Calculated properties

tricalcium tungstate in No. 14, W antisite on the Ca site, 2a site at (0, 0, 0) | r2SCAN with HSE06 band edges | number of unpaired spins in charge state -2: 0.00
magnesium cadmium telluride MgCdTe₂ in No. 160, Te antisite on the Cd site | r2SCAN+rVV10 with HSE06 band edges (remark: further charges may be stable) | PL band width W(300 K) for hole capture by the -2 state: 0.32 eV
SrGeWO6 in P312, (0001) surface, ending in half a plane of Sr over 3 O, from the bulk band edges | DFT-r2SCAN | ionization potential (IP): 4.84 eV
K₃Zr(SO₄)F₅·H₂O(010) slab in No. 14, outermost layer O (out of SO₂), subsurface H, O, SO (out of SO₂), H, O, O, 2 K, F, K, ZrF₂, F, F, F, F, ZrF₂, K, F, 2 K, O, O, H and SO₂, from the bulk band edges | DFT-r2SCAN | ionization potential (IP): 7.64 eV
Li₂Mg₂(SO₄)₃ in No. 60, Li-site Zn, at the allowed chemical potentials that minimize its formation energy | r2SCAN with HSE06 band edges (remark: further charges may be stable) | formation energy for E_F in the middle of the band gap: 1.56 eV
rutile SnO2 in P42/mnm, N on O's site next to Ta on Sn's site | DFT-HSE06 | metastable E(2+/+) - E_VBM: 0.38 eV | metastable E_CBM - E(2+/+): 2.46 eV
beryllium zinc tin arsenide BeZnSn₂As₄ in No. 82, As vacancy | DD-RSH-CAM | E(+/0) - E_VBM: 0.31 eV | E_CBM - E(+/0): 0.91 eV | E(0/-) - E_VBM: 0.60 eV | E_CBM - E(0/-): 0.62 eV
thulium titanate in No. 227, Ti antisite on the Tm site | r2SCAN with HSE06 band edges (remark: further charges may be stable) | PL band width W(300 K) for hole capture by the 0 state: 0.65 eV
bismuth indium gallium sulfide BiIn₂GaS₆ in No. 11, Bi-site Pb | DFT-HSE06 | E(3+/+) - E_VBM: 0.59 eV | E_CBM - E(3+/+): 2.13 eV | E(+/-) - E_VBM: 0.60 eV | E_CBM - E(+/-): 2.12 eV
YRh3O6 in Cmmm, (001) surface, ending in Rh2O2 over YRhO4 | DFT-r2SCAN | work function Φ: 4.18 eV
sodium manganese pyrophosphate in No. 2 | r2SCAN+U | theoretical E_g (direct): 4.29 eV
lead fluoride sulfate in No. 15, Pb-site Dy | r2SCAN with HSE06 band edges | PL band width W(300 K) for hole capture by the -1 state: 0.60 eV
YCuIn intermetallic in No. 189, (0001) facet, outermost layer Y₃Cu, subsurface Cu₂In₃ | DFT-r2SCAN | work function Φ: 3.15 eV
Y₃CuSiS₇ in No. 173, Y-site Mg | r2SCAN with HSE06 band edges (remark: further charges may be stable) | photoluminescence linewidth at 300 K for recombination of a conduction-band electron with the defect in charge state 0: 0.33 eV
strontium platinum germanide Sr₂Pt₂Ge in No. 43, (100) facet, outermost layer Ge, subsurface Sr and, on the other side, outermost layer Sr, subsurface Pt | DFT-r2SCAN | average surface energy: 0.89 J/m2 | azimuthally averaged mean surface stress (tensile > 0): 1.3 N/m
thallium yttrium iodide TlYI₄ in No. 12 | r2SCAN+rVV10 | Y–I nearest-neighbor distance: 2.98 Å | Tl–I nearest-neighbor distance: 3.46 Å